{"formula": "wurtzite LiF", "xc": "CHGNet 0.3.0 (machine-learned potential)", "lowest optical phonon frequency at Γ (imaginary shown as negative) [1/cm]": 117.6}
{"formula": "BeSiCSe", "case": "2D form", "xc": "DFT-r2SCAN", "remark": "doubtful", "conduction band minimum below the vacuum level [eV]": 4.09}
{"formula": "AuNi3", "sg": "Pmmm, no. 47", "xc": "EAM (force field)", "average volume per atom [Å³ per atom]": 12.5}
{"formula": "La7Rh3", "sg": "P6_3mc, no. 186", "xc": "DFT-r2SCAN", "ΔH_f [eV/atom]": -0.58}
{"formula": "HfZr2S6", "case": "sheet, +3% uniaxial strain in its plane, at right angles to a shortest lattice vector", "xc": "DFT-PBEsol", "ionization potential (IP) [eV]": 6.33}
{"formula": "HfZr2SiO8", "sg": "Pmmm", "xc": "DFT-r2SCAN", "orientationally averaged effective hole mass (harmonic average) [mₑ]": 2.554}
{"formula": "LuAgOS", "sg": "I-4m2, no. 119", "xc": "RPBE", "average volume per atom [Å³ per atom]": 18.7}
{"formula": "MgMn5S3Se3", "sg": "P3m1, no. 156", "xc": "SevenNet-0 (machine-learned potential)", "ΔH_f [eV/atom]": -0.59}
{"formula": "defect chalcopyrite CdGa2S4", "sg": "I-4, no. 82", "xc": "DFT-PBEsol", "static k value": 9.4, "measured": "static permittivity 9.6 (along c, 300 K)"}
{"formula": "body-centered cubic Rb", "xc": "WC", "average DOS within approximately ±0.2 eV of the Fermi level [states/eV per atom]": 0.887, "mean carrier speed at the Fermi energy [10⁵ m/s]": 7.311}
{"formula": "ZrW5N6", "sg": "C2/m, no. 12", "xc": "DFT-PBEsol", "avg. NN distance at the W site (6 neighbors) [angstrom]": 2.243}
{"formula": "Bi2GaInS6", "sg": "P-6m2", "xc": "GLLB-SC", "orientationally averaged effective hole mass (harmonic average) [mₑ]": 0.738}